Formula  Symmetry  Theory  ε″ (interband, 0.5 eV)  ε″ (interband, 0.75 eV)  ε″ (interband, 1 eV)  ε″ (interband, 1.25 eV)  ε″ (interband, 1.5 eV)  ε″ (interband, 2 eV)
Y<sub>4</sub>Sc  I4/mmm  r²SCAN  33  28  25  26  21  14
ordered Zr<sub>0.5</sub>Ti<sub>1.5</sub>Fe  P4/mmm  r²SCAN  70  53  37  30  30  24